{"compound": "Ir4CuGa3", "space_group": "I4/mmm", "system": "neutral Cu-on-Ga antisite defect (Cu_{Ga}) (8-fold site), 32-atom cell", "method": "r2SCAN+D3(BJ)-ATM", "D(E) averaged from about 0.4 eV below to about 0.4 eV above E_F [states/eV per atom]": 0.481}
{"compound": "PtNi2Sn4", "space_group": "R-3m", "method": "HISS", "D(E) averaged from about 0.4 eV below to about 0.4 eV above E_F [states/eV per atom]": 0.261}
{"compound": "Sr2CaPt6PdB2", "space_group": "C2/m", "method": "DFT (PBEsol)", "D(E) averaged from about 0.4 eV below to about 0.4 eV above E_F [states/eV per atom]": 0.242}
{"compound": "HfRu2In", "space_group": "P4/mmm", "system": "neutral Hf vacancy (V_{Hf}), 32-atom cell", "method": "r2SCAN+D3(BJ)-ATM", "D(E) averaged from about 0.4 eV below to about 0.4 eV above E_F [states/eV per atom]": 0.790}
{"compound": "Sr2CoAuN", "space_group": "P4/mmm", "system": "Fe dopant on an Au site (Fe_{Au}), 1 in 6", "method": "DFT (r2SCAN)", "remark": "doubtful: the cells may be in different spin or electronic states, so their differences needn't come from the stated change", "D(E) averaged from about 0.4 eV below to about 0.4 eV above E_F [states/eV per atom]": 0.465}
{"compound": "Y5Ag2In", "space_group": "I4/mcm", "system": "Mg dopant on an In site (Mg_{In}), 1 in 4", "method": "SOGGA", "D(E) averaged from about 0.4 eV below to about 0.4 eV above E_F [states/eV per atom]": 1.276}
{"compound": "Ta4AlC3 MAX phase", "system": "W dopant on a Ta site (W_{Ta}) (3-fold site), 12.5% W", "method": "HSE12", "D(E) averaged from about 0.4 eV below to about 0.4 eV above E_F [states/eV per atom]": 0.264}
{"compound": "WPd2", "space_group": "Immm", "system": "neutral Pd-on-W antisite defect (Pd_{W}), 27-atom cell", "method": "rVV10", "D(E) averaged from about 0.4 eV below to about 0.4 eV above E_F [states/eV per atom]": 0.666}